DFT results

With TASK, we obtain for C on O's site with added H near the interface of amorphous SiO2 on amorphous InGaZnO4 (6.7 Å into the amorphous InGaZnO4 from interface 2) (remark: one site in one model; a metastable level in HSE06; the glass itself may hold the carrier; the passivant doesn't stay bonded at the defect; a nearby site is lower; a lower state of another sort isn't counted; includes a wider rearrangement of the stack; an unsure charge correction; its depth differs with its charge; the same calculation in HSE06 missed its lab check) a transition level above valence band of amorphous InGaZnO4 (+7/+5) of 1.91 eV.

With r²SCAN, we obtain for N-on-O substitutional defect near the amorphous Al2O3/amorphous InGaZnO4 heterointerface (depth in a-InGaZnO4 = 6.6 Å, relative to interface 2) (remark: one site in one model; a metastable level in HSE06; the glass itself may hold the carrier; includes a wider rearrangement of the stack; the same calculation in HSE06 missed its lab check) a transition level above valence band of amorphous InGaZnO4 (0/-1) of 0.35 eV.

Calculations on Mg substituting for Ga, with H added, near the a-HfO2/a-InGaZnO4 interface (depth in a-InGaZnO4 = 3.1 Å, relative to interface 1) with TASK (remark: one site in one model; a metastable level in HSE06; involves a charge at which the stack's own anions bond to each other; its depth differs with its charge; the same calculation in HSE06 missed its lab check) yield a transition level above valence band of amorphous InGaZnO4 (+2/+1) of 1.32 eV.